As measured, Fe (Im-3m) has a saturation moment per atom of 2.221 μB.
Q: What does PBEsol give for bcc elemental iron?
A: The net spin moment is 2.10 μB/atom.

Q: What does PBE give for a (001)-oriented slab of FeMoSi2 (slab thickness of about 9 Å, indexed in the ordered cell, Mo atoms nearest the surface replaced with Ta)?
A: The net spin moment is 0.15 μB/atom.

Task: estimate the PBE+U result for ramsdellite manganese(IV) oxide (remark: not the ground state).
Answer: net spin moment 1.00 μB/atom

Task: estimate the LDA result for MnZnS2(11-20) (P3m1, #156) (d_slab = 3.8 Å) (remark: not the ground state).
Answer: net spin moment 1.25 μB/atom